1. amorphous form of Ga₂O₃, O atom (bonded to 4 Ga; 2.67 Å from the defect) at an O vacancy holding one H (charge +1; as H on metal; the missing O was bonded to 3 Ga; nearest metals Ga at 1.7 Å, Ga at 2.0 Å, Ga at 2.0 Å, Ga at 2.9 Å and Ga at 3.1 Å): r2SCAN (remark: such values missed their lab check; a learned potential made the glass) quadrupole coupling C_Q of ¹⁷O 3.67 MHz, field-gradient asymmetry η 0.17